DFT (r2SCAN) predicts that scandium dioxide (C2/m) has a ratio of bulk to shear moduli (K/G) of 2.01, a longitudinal sound velocity of 8.87 km/s, a shear-wave speed c_s of 4.85 km/s, a v_m of 5.41 km/s, a Θ_D of 734 K and a minimum lattice thermal conductivity κ_min of 2.1 W m-1 K-1.
DFT (r2SCAN) predicts that LaHf2Ni9 (R-3m) (remark: metallic, and in good metals electrons carry most of the heat) has a ratio of bulk to shear moduli (K/G) of 2.49, a longitudinal sound velocity of 5.02 km/s, a shear-wave speed c_s of 2.57 km/s, a v_m of 2.88 km/s, a Θ_D of 359 K and a minimum lattice thermal conductivity κ_min of 0.99 W m-1 K-1.
DFT (r2SCAN) gives Ti4AlBi2 (I4/mcm) (remark: metallic, and in good metals electrons carry most of the heat) a ratio of bulk to shear moduli (K/G) of 1.63, a longitudinal sound velocity of 4.53 km/s, a shear-wave speed c_s of 2.63 km/s, a v_m of 2.92 km/s, a Θ_D of 318 K and a minimum lattice thermal conductivity κ_min of 0.73 W m-1 K-1.
DFT (r2SCAN) predicts that Ti3PdAl2C (Fd-3m) (remark: metallic, and in good metals electrons carry most of the heat) has a ratio of bulk to shear moduli (K/G) of 1.83, a longitudinal sound velocity of 7.34 km/s, a shear-wave speed c_s of 4.13 km/s, a v_m of 4.59 km/s, a Θ_D of 567 K and a minimum lattice thermal conductivity κ_min of 1.5 W m-1 K-1.
DFT (r2SCAN) predicts that Eu2BN2Br (R-3m) has a ratio of bulk to shear moduli (K/G) of 2.88, a longitudinal sound velocity of 3.65 km/s, a shear-wave speed c_s of 1.78 km/s, a v_m of 2.00 km/s, a Θ_D of 217 K and a minimum lattice thermal conductivity κ_min of 0.53 W m-1 K-1.
r2SCAN+rVV10 predicts that C16H12CuN8 (C2/c) has a ratio of bulk to shear moduli (K/G) of 3.64, a longitudinal sound velocity of 3.74 km/s, a shear-wave speed c_s of 1.68 km/s, a v_m of 1.89 km/s, a Θ_D of 255 K and a minimum lattice thermal conductivity κ_min of 0.81 W m-1 K-1.
r2SCAN+rVV10 predicts that cadmium sulfide (P63mc) has a ratio of bulk to shear moduli (K/G) of 3.93, a longitudinal sound velocity of 4.20 km/s, a shear-wave speed c_s of 1.83 km/s, a v_m of 2.07 km/s, a Θ_D of 210 K and a minimum lattice thermal conductivity κ_min of 0.51 W m-1 K-1. As measured, CdS (hexagonal, point group 6mm, P63mc) has a longitudinal speed of sound of 4500 m/s, or 4.5 km/s (single crystal, extensional mode) and a transverse speed of sound of 1800 m/s (single crystal, shear mode). As measured, CdS (wurtzite, P63mc) has a Debye temperature of 219 K (0 K).
DFT (r2SCAN) predicts that Ti3Rh2Cu (Cmmm) (remark: metallic, and in good metals electrons carry most of the heat) has a ratio of bulk to shear moduli (K/G) of 3.99, a longitudinal sound velocity of 5.61 km/s, a shear-wave speed c_s of 2.43 km/s, a v_m of 2.75 km/s, a Θ_D of 335 K and a minimum lattice thermal conductivity κ_min of 0.98 W m-1 K-1.
DFT (r2SCAN) gives Hf3Ni4As4 (I-42m) a ratio of bulk to shear moduli (K/G) of 1.88, a longitudinal sound velocity of 4.94 km/s, a shear-wave speed c_s of 2.75 km/s, a v_m of 3.07 km/s, a Θ_D of 354 K and a minimum lattice thermal conductivity κ_min of 0.87 W m-1 K-1.
DFT (r2SCAN) predicts that Ta2Ni2GeSi (Pmc21) (remark: metallic, and in good metals electrons carry most of the heat) has a ratio of bulk to shear moduli (K/G) of 2.37, a longitudinal sound velocity of 5.49 km/s, a shear-wave speed c_s of 2.85 km/s, a v_m of 3.19 km/s, a Θ_D of 398 K and a minimum lattice thermal conductivity κ_min of 1.1 W m-1 K-1.
DFT (r2SCAN) predicts that BaMgAgGa2 (Imm2) (remark: metallic, and in good metals electrons carry most of the heat) has a ratio of bulk to shear moduli (K/G) of 1.87, a longitudinal sound velocity of 3.82 km/s, a shear-wave speed c_s of 2.13 km/s, a v_m of 2.38 km/s, a Θ_D of 245 K and a minimum lattice thermal conductivity κ_min of 0.54 W m-1 K-1.
DFT (r2SCAN) gives Hf3Mo (Immm) (remark: metallic, and in good metals electrons carry most of the heat) a ratio of bulk to shear moduli (K/G) of 2.07, a longitudinal sound velocity of 4.03 km/s, a shear-wave speed c_s of 2.18 km/s, a v_m of 2.43 km/s, a Θ_D of 265 K and a minimum lattice thermal conductivity κ_min of 0.63 W m-1 K-1.